First-principles data

We ran PBEsol on rhombohedral AgHP2O6 (space group R32) and found that its formation energy per atom is -0.89 eV per atom.
We ran MACE-MPA-0 (machine-learned potential) on orthorhombic Na4Au3 (space group Cmmm) and found that its formation energy per atom is -0.26 eV per atom.
In the lab, CrP (Pnma) shows a formation enthalpy of -106.7 kJ/mol (298 K). When MnP-type CrP (space group Pnma) is calculated with MACE-MPA-0 (machine-learned potential), the formation energy per atom is -0.56 eV per atom.
We ran rSCAN on trigonal K2NaNb3Se9 (space group P3m1) (remark: doubtful: it includes the strain energy of another functional's geometry) and found that its formation energy per atom is -0.88 eV per atom.